Calculated properties

Within DFT (r2SCAN), CuVBr4 (Cmcm) (bands: r2scan) is found to have a bandwidth W of the frontier d states of 1.29 eV, a magnitude of the largest tight-binding hopping matrix element of the frontier d bands of 0.145 eV and a frontier d-level spread of 0.44 eV.